DFT results

crystal & system & method & remark & result \\
\hline
hydroxylated α-cristobalite SiO₂(101) with 4.9 single silanols per nm² & reaction O-Y(C5H5)2* + O3 → O-Y(C5H5)(C5H5O3)* (oxidant's insertion; following O-H* + YCp3 → O-Y(C5H5)2* + CpH; the grafted Y is bonded to one O and one OH of the surface), cell cross-section 1.63 nm² parallel to the surface & transition-state theory on RPBE//r2SCAN+rVV10 & not checked against measurements; one determinant describes ozone poorly & log10 of the rate of crossing the barrier in s⁻¹ (from the gas at 1 Torr, per free site, 100 °C) -1.8; log10 of the rate of crossing the barrier in s⁻¹ (from the gas at 1 Torr, per free site, 200 °C) -1.2; log10 of the rate of crossing the barrier in s⁻¹ (from the gas at 1 Torr, per free site, 300 °C) -0.8; log10 of the rate of crossing the barrier in s⁻¹ (from the gas at 1 Torr, per free site, 400 °C) -0.5; log10 of the rate constant of crossing the barrier in s⁻¹ (from the adsorbed state, 100 °C) 7.5; log10 of the rate constant of crossing the barrier in s⁻¹ (from the adsorbed state, 200 °C) 8.4 \\
bare Ge(111), with adatoms and rest atoms (2×2) & etch step PF3(g) → F (on 1 Ge) + PF2 (on 1 Ge) (PF3 breaking its P-F bond), computational cell spanning 1.66 nm² in the surface plane & transition-state theory on HSE06-D3(BJ)//r2SCAN+rVV10 & not checked against measurements; a lower path may exist & log10 of the rate of crossing the barrier in s⁻¹ (from the gas at 1 Torr, per free site, 25 °C) -12.4; log10 of the rate of crossing the barrier in s⁻¹ (from the gas at 1 Torr, per free site, 250 °C) -6.6; log10 of the rate of crossing the barrier in s⁻¹ (from the gas at 1 Torr, per free site, 600 °C) -3.4; log10 of the rate constant of crossing the barrier in s⁻¹ (from the adsorbed state, 25 °C) -7.8; log10 of the rate constant of crossing the barrier in s⁻¹ (from the adsorbed state, 250 °C) 0.3; log10 of the rate constant of crossing the barrier in s⁻¹ (from the adsorbed state, 600 °C) 4.7 \\